When the (100) facet of magnesium vanadium oxide Mg2V3O8 in C2/m (film thickness 14.6 Å) is calculated with DFT-PBEsol, the density of states within about 0.2 eV of the Fermi level is 0.229 states/eV per atom, the spin polarisation near the Fermi level is 85.38 % and the largest spin moment on one atom is 0.777 μB.
We ran DFT-HSE06 on the (11-20) facet of Pd-Ni-In-Bi compound PdNiIn2Bi in P3m1 (film thickness 8.9 Å) and found that its density of states within about 0.2 eV of the Fermi level is 0.319 states/eV per atom.
We ran DFT-r2SCAN on Cu2GeSe2Te in Imm2 and found that its density of states within about 0.2 eV of the Fermi level is 0.049 states/eV per atom.
We ran DFT-PBEsol on a (110)-oriented film of Y-Zn-Ga compound Y3ZnGa2 (~10 Å thick, outermost Ga replaced by Al) and found that its density of states within about 0.2 eV of the Fermi level is 0.778 states/eV per atom.
When the (110) facet of monoclinic Pt3Si (film thickness 9.1 Å) is calculated with DFT-HSE06, the density of states within about 0.2 eV of the Fermi level is 0.408 states/eV per atom.
When the Ir-Co-Al compound IrCo4Al5 in Cmmm is calculated with DFT (LDA), the density of states within about 0.2 eV of the Fermi level is 0.462 states/eV per atom.
We ran DFT-PBEsol on a (11-20)-oriented film of vanadium gallium oxide VGaO2 (around 8 Å in thickness, indices relative to the ordered structure's axes) and found that its density of states within about 0.2 eV of the Fermi level is 0.309 states/eV per atom.
We ran DFT-r2SCAN on the (11-20) facet of Mg-Ni-In compound Mg3Ni2In2 in R-3m (film thickness 11.2 Å) and found that its density of states within about 0.2 eV of the Fermi level is 0.426 states/eV per atom.
When Nb8Ge in Fmmm is calculated with MS-B86bl, the density of states within about 0.2 eV of the Fermi level is 0.931 states/eV per atom.
When the (010) facet of Y-Pt-Ga compound Y2PtGa2 in C2/m (film thickness 8.5 Å) is calculated with DFT (LDA) (remark: doubtful: the cells may differ in a second way, such as a distortion that only some of them made, so their differences needn't come from the stated change), the density of states within about 0.2 eV of the Fermi level is 0.651 states/eV per atom.
We ran DFT-r2SCAN on the Zr-Au-Al compound ZrAu2Al in Fm-3m (remark: doubtful) and found that its density of states within about 0.2 eV of the Fermi level is 0.316 states/eV per atom.
We ran DFT-HSE06 on the (10-10) surface of La2Fe3 in P-3m1 (7.0 Å film) and found that its density of states within about 0.2 eV of the Fermi level is 0.464 states/eV per atom, its spin polarisation near the Fermi level is -4.66 % and its largest spin moment on one atom is 2.787 μB.
When the (100) facet of CrMnSb2O8 in Cmmm (film thickness 9.6 Å) is calculated with DFT-r2SCAN (remark: not the ground state), the density of states within about 0.2 eV of the Fermi level is 0.273 states/eV per atom, the spin polarisation near the Fermi level is 63.63 % and the largest spin moment on one atom is 3.548 μB.
When the (100) surface of BaAg4Sb2 in P42/mnm (4.2 Å film) is calculated with DFT-r2SCAN, the density of states within about 0.2 eV of the Fermi level is 0.249 states/eV per atom.
When a (001)-oriented film of hafnium oxide Hf2O (thickness t ≈ 8 Å) is calculated with DFT-HSE06, the density of states within about 0.2 eV of the Fermi level is 0.469 states/eV per atom.
When the (001) facet of tin sulfide Sn4S5 in I4/m (film thickness 11.1 Å) is calculated with vdW-DF3-opt1, the density of states within about 0.2 eV of the Fermi level is 0.462 states/eV per atom.
We ran DFT-r2SCAN on the (110) surface of Ti2CrCo in Fm-3m (8.4 Å film) (remark: doubtful) and found that its density of states within about 0.2 eV of the Fermi level is 0.839 states/eV per atom, its spin polarisation near the Fermi level is -25.71 % and its largest spin moment on one atom is 3.501 μB.
When the tantalum molybdenum boride TaMo2B2 in P4/mbm is calculated with DFT (LDA), the density of states within about 0.2 eV of the Fermi level is 0.487 states/eV per atom.
We ran rMS-RPBEl on the (10-10) facet of silver selenide Ag5Se in P-62m (film thickness 17.5 Å) and found that its density of states within about 0.2 eV of the Fermi level is 0.262 states/eV per atom.
When the (100) surface of LaRuCoB2 in I-4m2 (7.5 Å film) is calculated with DFT-r2SCAN, the density of states within about 0.2 eV of the Fermi level is 0.486 states/eV per atom.
When the (100) surface of Ir5Pt in Cmmm (5.8 Å film) is calculated with HSEsol, the density of states within about 0.2 eV of the Fermi level is 0.995 states/eV per atom.
We ran DFT-PBEsol on the Ir-Co-Ga compound IrCoGa2 in P4/mmm and found that its density of states within about 0.2 eV of the Fermi level is 0.412 states/eV per atom, its mean Fermi velocity is 3.700 10⁵ m/s, its spin polarisation near the Fermi level is 7.82 %, its shear modulus (Hill average) is 84.22 GPa, its Young's modulus (Hill average) is 223.7 GPa and its elastic constant C11 is 304.6 GPa.
We ran DFT-PBEsol on the calcium iridium germanide Ca3Ir2Ge4 in C2/m and found that its density of states within about 0.2 eV of the Fermi level is 0.421 states/eV per atom, its shear modulus (Hill average) is 43.80 GPa, its Young's modulus (Hill average) is 110.7 GPa, its Poisson's ratio (Hill average) is 0.264, its longitudinal speed of sound in a polycrystal is 4.333 km/s and its transverse speed of sound in a polycrystal is 2.454 km/s.
When heazlewoodite-type Ni3Se2 is calculated with DFT (LDA), the density of states within about 0.2 eV of the Fermi level is 0.428 states/eV per atom.